DFT results

We ran G₀W₀@r2SCAN on BOF (Pca21) (gap: G0W0, wavelength: 308, thickness: 500) and found that its calculated G0W0 band gap used for the scissor correction of the spectrum is 13.37 eV.
When Mo6ZrS8 (P1) (gap: G0W0, wavelength: 589, thickness: 100) is calculated with G₀W₀@r2SCAN, the calculated G0W0 band gap used for the scissor correction of the spectrum is 0.90 eV.
When wurtzite ZnS (P63mc) (gap: G0W0, wavelength: 193, thickness: 500) is calculated with G₀W₀@r2SCAN, the calculated G0W0 band gap used for the scissor correction of the spectrum is 3.68 eV. Experimentally, it has a band gap of 3.91 eV (2H, 2 K, gap at Gamma).
When AlSb (aluminum antimonide) (F-43m) is calculated with G₀W₀@r2SCAN, the calculated G0W0 band gap used for the scissor correction of the spectrum is 1.99 eV. In experiments on AlSb (F-43m), the band gap is 1.58 eV (zincblende, 300 K).
When Dy2S3 (dysprosium(III) sulfide) (R-3c) is calculated with G₀W₀@r2SCAN (remark: 4f levels left out), the calculated G0W0 band gap used for the scissor correction of the spectrum is 4.08 eV and the bandgap calculated with G0W0 is 4.08 eV. As measured, Dy2S3 (Th3P4 type, I-43d) has an optical gap of 3.0 eV (approximate absorption edge, composition near Dy2S3).
We ran G₀W₀@r2SCAN on HfDyN2I (P3m1) (remark: 4f levels left out) and found that its calculated G0W0 band gap used for the scissor correction of the spectrum is 2.65 eV and its bandgap calculated with G0W0 is 2.65 eV.
When orthorhombic CaHfO3 (Pnma) (gap: G0W0, wavelength: 589, thickness: 500) is calculated with G₀W₀@r2SCAN, the calculated G0W0 band gap used for the scissor correction of the spectrum is 6.91 eV.
We ran G₀W₀@r2SCAN on Hf3O3N2 (R-3m) and found that its calculated G0W0 band gap used for the scissor correction of the spectrum is 4.05 eV and its bandgap calculated with G0W0 is 4.05 eV.
We ran G₀W₀@r2SCAN on NaGaSb4 (F222) and found that its calculated G0W0 band gap used for the scissor correction of the spectrum is 1.03 eV and its bandgap calculated with G0W0 is 1.03 eV.
When Mg2CaP2 (P-3m1) is calculated with G₀W₀@r2SCAN, the calculated G0W0 band gap used for the scissor correction of the spectrum is 2.63 eV and the bandgap calculated with G0W0 is 2.63 eV.
When DyZrNS2 (C2/m) (gap: G0W0, wavelength: 589, thickness: 500) is calculated with G₀W₀@r2SCAN (remark: 4f levels left out), the calculated G0W0 band gap used for the scissor correction of the spectrum is 2.50 eV and the bandgap calculated with G0W0 is 2.50 eV.